Calculated properties

Calculations on non-crystalline In-W-Zn oxide with In, W and Zn in a 3:1:2 molar ratio with HISS (remark: a learned potential made the glass; not checked against measurements; larger cells give narrower gaps) yield a calculated electronic band gap, tail states included of 3.80 eV.